CuHf3N4 (Pm-3m, #221)
functional: PET-OMAD-S (machine-learned potential)
bulk modulus K: 230 GPa